Formula & Space group & Method & Result \\
\hline
Cl$_{2}$PuS$_{2}$ & C2/m & r²SCAN+rVV10 shifted to the HSE06 gap & refractive index at long wavelengths 2.34; electronic permittivity 5.50; refractive index at 589 nm 1.88; birefringence at long wavelengths 0.292; birefringence at 589 nm 1.357; onset of direct absorption at 1 per μm 1.43 eV \\
Cl$_{2}$FHSr$_{2}$ & P$\bar{4}$m2 & r²SCAN shifted to the HSE06 gap & refractive index at long wavelengths 1.74; electronic permittivity 3.04; refractive index at 589 nm 1.77; birefringence at long wavelengths 0.002; birefringence at 589 nm 0.001; Abbe number 45 \\
GaAl3O6 & R-3 & r²SCAN shifted to the HSE06 gap & refractive index at long wavelengths 1.76; electronic permittivity 3.10; refractive index at 589 nm 1.77; birefringence at long wavelengths 0.014; birefringence at 589 nm 0.015; Abbe number 79 \\
FMn$_{6}$O$_{11}$ & Cm & r²SCAN+U shifted to the HSE06 gap & refractive index at long wavelengths 2.93; electronic permittivity 8.59; refractive index at 589 nm 2.81; birefringence at long wavelengths 0.271; birefringence at 589 nm 0.682; onset of direct absorption at 1 per μm 1.36 eV \\
Cl$_{3}$Cs$_{2}$Li & C2/c & r²SCAN+rVV10 shifted to the HSE06 gap & refractive index at long wavelengths 1.61; electronic permittivity 2.58; refractive index at 589 nm 1.62; birefringence at long wavelengths 0.009; birefringence at 589 nm 0.009; Abbe number 50 \\
C$_{13}$H$_{14}$O$_{3}$S & P$\bar{1}$ & r²SCAN+rVV10 shifted to the HSE06 gap & refractive index at long wavelengths 1.76; electronic permittivity 3.09; refractive index at 589 nm 1.80; birefringence at long wavelengths 0.273; birefringence at 589 nm 0.322; Abbe number 23 \\
CsICl3 & I4/mmm & r²SCAN shifted to the HSE06 gap with spin–orbit coupling & refractive index at long wavelengths 2.27; electronic permittivity 5.16; refractive index at 589 nm 3.29; birefringence at long wavelengths 0.405; birefringence at 589 nm 1.568; onset of direct absorption at 1 per μm 2.02 eV \\
C24H38Si2 & P-1 & r²SCAN+rVV10 shifted to the HSE06 gap & refractive index at long wavelengths 1.76; electronic permittivity 3.11; refractive index at 589 nm 1.83; birefringence at long wavelengths 0.305; birefringence at 589 nm 0.409; Abbe number 14 \\
BaSrF4 & I41/amd & r²SCAN shifted to the HSE06 gap & refractive index at long wavelengths 1.49; electronic permittivity 2.21; refractive index at 589 nm 1.49; birefringence at long wavelengths 0.001; birefringence at 589 nm 0.002; Abbe number 97 \\
NaLiO & P4/nmm & r²SCAN shifted to the HSE06 gap & refractive index at long wavelengths 1.61; electronic permittivity 2.60; refractive index at 589 nm 1.64; birefringence at long wavelengths 0.027; birefringence at 589 nm 0.030; Abbe number 38 \\
Bi$_{2}$GaNiO$_{6}$ & R3 & r²SCAN+U shifted to the HSE06 gap & refractive index at long wavelengths 2.71; electronic permittivity 7.36; refractive index at 589 nm 2.46; birefringence at long wavelengths 0.402; birefringence at 589 nm 0.598; onset of direct absorption at 1 per μm 1.29 eV \\
Ba$_{2}$HfS$_{6}$Zr & Fm$\bar{3}$m & r²SCAN+rVV10 shifted to the HSE06 gap & refractive index at long wavelengths 2.80; electronic permittivity 7.86; refractive index at 589 nm 3.40; onset of direct absorption at 1 per μm 1.75 eV; computed onset above band gap 0.43 eV; onset of direct absorption at 10 per μm 2.18 eV \\
C$_{12}$H$_{19}$BO$_{3}$ & P$\bar{1}$ & r²SCAN+rVV10 shifted to the HSE06 gap & refractive index at long wavelengths 1.67; electronic permittivity 2.80; refractive index at 589 nm 1.71; birefringence at long wavelengths 0.250; birefringence at 589 nm 0.285; Abbe number 29 \\
Br$_{6}$LiNaSr$_{2}$ & R3 & r²SCAN+rVV10 shifted to the HSE06 gap & refractive index at long wavelengths 1.74; electronic permittivity 3.02; refractive index at 589 nm 1.77; birefringence at long wavelengths 0.011; birefringence at 589 nm 0.012; Abbe number 36 \\
InMn$_{2}$O$_{6}$Pa & R3 & r²SCAN+U shifted to the HSE06 gap & refractive index at long wavelengths 2.03; electronic permittivity 4.12; refractive index at 589 nm 2.08; birefringence at long wavelengths 0.033; birefringence at 589 nm 0.037; Abbe number 29 \\
S$_{5}$Sr$_{6}$ & C2/m & r²SCAN+rVV10 shifted to the HSE06 gap & refractive index at long wavelengths 2.43; electronic permittivity 5.89; refractive index at 589 nm 2.16; birefringence at long wavelengths 0.013; birefringence at 589 nm 0.449; onset of direct absorption at 1 per μm 0.92 eV \\